Computed values

r2SCAN run on Ba4SrO4 in I4/m (remark: the magnetic order is undecided) finished: magnetic moment per atom = 0.05 μB per atom
r2SCAN run on Hg2In3 in R-3m finished: formation energy per atom = -0.02 eV per atom
r2SCAN run on CsNiPb4 in I4/mcm finished: majority-minus-minority spin polarisation of the current = 0.00 %, smallest unscreened plasma frequency for any polarisation direction = 1.26 eV, maximum plasma frequency over all directions = 3.27 eV, resistivity × mean free path (ρλ) = 25.1 10⁻¹⁶ Ω m², best-axis ρλ product = 18.3 10⁻¹⁶ Ω m², resistivity times electron mean free path along the axis where the product is largest = 98.8 10⁻¹⁶ Ω m²
Boltzmann equation in r2SCAN run on BaMg(TeO3)2 in Pnma, temperature: 300 finished: average lattice thermal conductivity at 300 K (r2SCAN) = 1.34 W/mK, minimum over directions of the lattice thermal conductivity κ_l at 300 K from r2SCAN Boltzmann transport = 0.88 W/mK, r2SCAN Boltzmann-transport lattice thermal conductivity anisotropy (highest/lowest direction) at 300 K = 2.45, average phonon linewidth-to-frequency ratio at 300 K from the Boltzmann transport equation with r2SCAN = 4.20 %, wave-like tunneling fraction of the lattice thermal conductivity at 300 K from the Boltzmann transport equation with r2SCAN = 26.00 %
HSE06 run on Lu2O2(O2) in C2/m, temperature: 300 finished: c-axis lattice thermal conductivity at 300 K from the Boltzmann transport equation with HSE06 = 16.66 W/mK
r2SCAN run on DyTaB4 in P6/mmm finished: formation energy per atom = -0.82 eV per atom
PBEsol run on Zr4MoSi3 in I4/mcm finished: shear modulus G = 96 GPa, Young's modulus (Y) = 239 GPa
HSE06 run on Cs2HfWB2O9 in P212121 finished: computed band gap = 5.65 eV
r2SCAN+rVV10 run on Rb16Th8Se25 in P1 finished: mass density = 5.15 g/cm³, E_hull (compound itself excluded from the hull) = 18 meV per atom, E_coh per atom = 4.46 eV per atom
Boltzmann equation in r2SCAN, with Al's mass set to 1 run on LiTaIrAl in F-43m, temperature: 300, mass of: Al, mass: 1.0 finished: coherence fraction κ_C/(κ_P + κ_C) at 300 K from r2SCAN BTE calculations with one element's mass modified = 0.36 %, Γ_4ph/Γ_total of heat-carrying phonons at 300 K (r2SCAN, BTE, mass of one element changed) = 12.0 %, phonon MFP at 50% κ_L accumulation at 300 K from the r2SCAN BTE with the atomic mass of one element modified = 173.4 nm, κ_ph,a (300 K, r2SCAN BTE, modified mass for one atomic species) = 65.63 W/mK, κ_l,b (300 K, BTE, r2SCAN, mass substitution on one element) = 65.63 W/mK, phonon thermal conductivity in the c direction at 300 K from the BTE with r2SCAN force constants and one element assigned a different mass = 65.63 W/mK
r2SCAN run on Cu2BN in R3m finished: average volume per atom = 11.7 A^3/atom
r2SCAN run on KNaCa2W2Re2O16 in P2 finished: shear modulus G = 24 GPa, Young's modulus (Y) = 61 GPa
phonons alone in r2SCAN, at 300 K run on LuGa2Al in Cmcm finished: electron mean free path λ at 300 K (r2SCAN) = 10.5 nm
r2SCAN run on Ba3Ga2Ge4 in P31m finished: bulk modulus B = 46 GPa
r2SCAN+U run on CoSnTa2O8 in Immm finished: bulk modulus B = 202 GPa
r2SCAN, with independent particles run on SrRhAl4Ge2 in P4/mmm finished: imaginary refractive index k of the film at 365 nm = 3.00, film n at 365 nm = 2.67
r2SCAN run on Be2(BO3)(OH) in Pbca finished: formation energy per atom = -2.54 eV per atom
derived from AMSET without the carriers' screening of phonons (r2SCAN's bands fitted to HSE06's, with spin-orbit coupling), and from the phonons' Boltzmann equation (r2SCAN+rVV10) run on Pt2SnSiSe2 in R3, temperature: 300 finished: maximum p-type thermoelectric figure of merit at 900 K (κ_L scaled from 300 K) = 0.95
HSE06 run on Cs4Mg3Cl2F8 in Cmce finished: computed direct band gap = 6.97 eV, computed E_gap with SO coupling = 6.96 eV
Boltzmann equation in r2SCAN run on HfTiGeO6 in P21/c, temperature: 300 finished: average lattice thermal conductivity at 300 K (r2SCAN) = 3.88 W/mK, minimum over directions of the lattice thermal conductivity κ_l at 300 K from r2SCAN Boltzmann transport = 3.00 W/mK, r2SCAN Boltzmann-transport lattice thermal conductivity anisotropy (highest/lowest direction) at 300 K = 1.67, r2SCAN average phonon linewidth-to-frequency ratio at 300 K = 1.9 %, wave-like tunneling fraction of the lattice thermal conductivity at 300 K from the Boltzmann transport equation with r2SCAN = 17.00 %
r2SCAN+U run on K5Cu3O4 in Cmc21 finished: formation energy per atom = -1.16 eV per atom
r2SCAN+U run on Cs3CuO3 in P21/c finished: shear modulus G = 10 GPa, Young's modulus (Y) = 27 GPa
r2SCAN+rVV10 run on Li2TaO3 in Immm finished: mass density = 7.46 g/cm³, E_hull (compound itself excluded from the hull) = 99 meV per atom, E_coh per atom = 5.96 eV per atom, D(E_F) = 0.18 per eV per atom
r2SCANh run on BaTa2O6 in P-31m finished: electronic dielectric constant = 3.56, lowest zone-center optical phonon frequency = 26 cm^-1, max. Gamma-point phonon frequency (incl. LO/TO splitting) = 787 cm^-1